Simulation summary

Calculations on the vacancy–gallium complex (VO–GaZr) in m-ZrO$_2$ (charge -3, on the O site with 3 Zr at 2.05 to 2.16 Å, atom: Ga with 2 O at 1.89 to 2.46 Å and 1 Zr at 2.75 Å, part of the defect) with r²SCAN yield a net Bader charge on Ga in the ground state of 0.35 e.
With r2SCAN on r2SCAN+rVV10 geometries, we obtain for a surface Ga atom (bonded to 3 N, and to Cl of the adsorbate; 1.9 Å below the adsorbate-free surface's top heavy atom) beside reacted SiMe3Cl (split into C3H10OSi (with OH from the slab, with no bond to the surface) and Cl (on Ga)) on GaN(0001), with OH on three in four of the top Ga atoms and H2O on the rest (coverage 0.95 per nm²) (remark: the slab has an unscreened polarization field; the surface is metastable, as it has a lower form; other products may be lower) a Ga Bader charge (ground state) of 1.61 e and a Bader charge on Ga in the core-hole state, including the charge of the hole of 1.93 e.
With r²SCAN, we obtain for As on Ga's site next to As on Ga's site in zinc-blende GaAs [F-43m] (charge +2) a q$_{Bader}$(Ga) averaged over 4 atoms 5.3 Å from the defect center of 0.67 e and a q$_{Bader}$(Ga) averaged over 2 atoms 6.2 Å from the defect center of 0.66 e.
Calculations on Ga migration by the vacancy mechanism in HfC [Fm-3m] (on C's site, paired with a vacancy of C) with r²SCAN yield a Q$_B$(Ga, TS) from Bader charge analysis of -0.68 e, a local magnetic moment on Ga in the transition state of 0 Bohr magnetons, a relaxation volume at the saddle point of 18.7 Å3, a shortest Ga–C separation in the transition-state geometry of 2.00 Å and a shortest Ga–Hf separation in the transition-state geometry of 2.50 Å.
Calculations on an Ga atom occupying an Ti site in amorphous TiN (mean over sites) with r²SCAN (remark: a learned potential made the glass) yield a Bader charge of Ga of 1.31 e, a Bader volume of Ga of 10.7 Å3, a magnetic moment per Ga atom of 0 Bohr magnetons and a shortest interatomic distance from Ga of 1.98 Å.
With r²SCAN, we obtain for gallium incorporated on the boron sublattice (GaB) in ZrB$_2$ [#191] a Bader charge on Ga of -0.53 e, a μ(Ga) of 0 Bohr magnetons, a defect relaxation volume of 10.9 Å3 and a minimum Ga-B distance of 2.01 Å.
With r2SCAN on r2SCAN+rVV10 geometries, we obtain for a surface Ga atom (bonded to 3 O, and to N of the adsorbate; 1.1 Å below the adsorbate-free surface's top heavy atom) beside the adsorbed product of the step O-Zr(C5H5)(NMe2)2* + H2O → O-Zr(C5H5)(NMe2)(OH)* + HNMe2 (earlier: ZrCp(NMe2)3 binds at O-H and loses NMe2 as HNMe2) on a-InGaZnO$_4$ with OH coverage of 6.9 nm⁻² (coverage 0.86 per nm²) (remark: one small patch, and a learned potential made the glass; the surface is metastable, as it has a lower form; the product may have lower forms) a Ga Bader charge (ground state) of 1.83 e and a Bader charge on Ga in the core-hole state, including the charge of the hole of 2.20 e.
Calculations on the tellurium–gallium complex (TeSb–GaSb) in cubic GaSb (charge -1) with r²SCAN yield a Bader atomic charge at a single Ga site (distance to defect centre: 4.7 Å) of 0.37 e, a q$_{Bader}$(Sb) averaged over 4 atoms 5.7 Å from the defect center of -0.32 e and a Bader atomic charge at a single Sb site (distance to defect centre: 6.4 Å) of -0.32 e.
With r2SCAN on r2SCAN+rVV10 geometries, we obtain for a Ga atom (in CH3Ga; bonded to C, and to 3 O of the surface) of the adsorbed product of the step O-H* + O-GaMe2* → (O)2GaMe* + CH4 (earlier: GaMe3 binds at O-H and loses Me as CH4) on hydroxylated α-Al2O3(0001), with 15.3 bridging OH per nm² (coverage 0.73 per nm²) (remark: the product may have lower forms) a Ga Bader charge (ground state) of 1.71 e, a Bader charge on Ga in the core-hole state, including the charge of the hole of 2.08 e and an increase in the adsorbate's Bader electron population with the core hole (an overestimate of the charge transfer) of 0.38.
With r²SCAN, we obtain for Mg on Ga's site next to N on P's site in zinc-blende GaP [F-43m] (charge -1, atom: Ga with 1 N at 2.00 Å and 3 P at 2.38 to 2.42 Å, 2.0 Å from the defect) a net Bader charge on Ga in the ground state of 0.98 e and a Ga Bader charge variation ΔQ with respect to the perfect lattice of 0.18 e.
With r2SCAN on r2SCAN+rVV10 geometries, we obtain for a Ga atom (in C2H6Ga; bonded to 2 C, and to N and Ti of the surface) of the adsorbed product of the step GaMe3 → GaMe2* + Me* on bare TiN(100) (coverage 0.86 per nm²) (remark: the program warned about the relaxation's electronic state; the product may have lower forms) a Ga Bader charge (ground state) of 0.68 e, a Bader charge on Ga in the core-hole state, including the charge of the hole of 0.81 e and an increase in the adsorbate's Bader electron population with the core hole (an overestimate of the charge transfer) of 0.78.
With r²SCAN, we obtain for an extra Ga atom in amorphous SiO2 with one OH group to six Si (charge +1, mean over cells) (remark: the glass is a bond-switching model) a Bader charge of Ga at the migration saddle point of 0.95 e, a total spin magnetic moment at the top of the migration barrier of 0.0 Bohr magnetons, a distance between Ga and the closest neighboring atom in the activated state of migration of 2.07 Å and an E$_{strain}$ of the glass (transition state of migration) of 1.94 eV.
With r²SCAN, we obtain for vacancy-mediated migration of gallium in Ni$_3$Si [#221] (on Ni's site, paired with a vacancy of Ni) a Q$_B$(Ga, TS) from Bader charge analysis of 0.35 e, a local magnetic moment on Ga in the transition state of 0 Bohr magnetons, a relaxation volume at the saddle point of 2.8 Å3, a shortest Ga–Ni separation in the transition-state geometry of 2.31 Å and a shortest Ga–Si separation in the transition-state geometry of 2.60 Å.
With r2SCAN on r2SCAN+rVV10 geometries, we obtain for a Ga atom (bonded to 3 C, and to 3 Co of the surface) of intact adsorbed GaMe3 on bare Co(0001) surface (coverage 1.19 per nm²) (remark: at best metastable, as a reacted form is lower) a Ga Bader charge (ground state) of 1.01 e, a Bader charge on Ga in the core-hole state, including the charge of the hole of 1.06 e and an increase in the adsorbate's Bader electron population with the core hole (an overestimate of the charge transfer) of 0.79.
With r²SCAN, we obtain for Ir on Ga's site in beta-Ga2O3 [C2/m] (charge 0, on the Ga site with 6 O at 1.94 to 2.07 Å, atom: Ga with 6 O at 1.93 to 2.06 Å, 3.1 Å from the defect) a net Bader charge on Ga in the ground state of 1.99 e and a Ga Bader charge variation ΔQ with respect to the perfect lattice of -0.01 e.
Calculations on gallium hopping between interstitial positions in WN [#221] with r²SCAN yield a Q$_B$(Ga, TS) from Bader charge analysis of -0.18 e, a local magnetic moment on Ga in the transition state of 0 Bohr magnetons, a relaxation volume at the saddle point of 17.6 Å3, a shortest Ga–W separation in the transition-state geometry of 2.34 Å and a shortest Ga–N separation in the transition-state geometry of 2.86 Å.